We ran PET-MAD-S 1.6 (machine-learned potential) on CsKY2Cd2N4 (space group I-42m) (+1.6% biaxial strain in the (001) plane, other dimensions held) and found that its total energy per atom referenced to zero strain is 5.294 meV atom⁻¹ and its mean in-plane stress σ_∥ (positive = tensile) is 2.154 GPa. We ran SevenNet-l3i5+D3(BJ) (machine-learned potential) on Ga6AlN3As4 (space group R3m) ((0001) biaxial strain, ε = +2%) and found that its total energy per atom referenced to zero strain is 6.049 meV atom⁻¹ and its mean in-plane stress σ_∥ (positive = tensile) is 2.733 GPa. When ordered Ta0.6Nb0.4C (space group C2/m) ((001) biaxial strain, ε = +2.4%) is calculated with PET-OMat-S (machine-learned potential), the total energy per atom referenced to zero strain is 22.93 meV atom⁻¹ and the mean in-plane stress σ_∥ (positive = tensile) is 13.18 GPa. We ran PBE+D3(BJ) on ordered W0.5Mo0.5S2 (space group P-6m2) ((0001) biaxial strain, ε = +2.25%) and found that its total energy per atom referenced to zero strain is 15.36 meV atom⁻¹ and its mean in-plane stress σ_∥ (positive = tensile) is 6.065 GPa.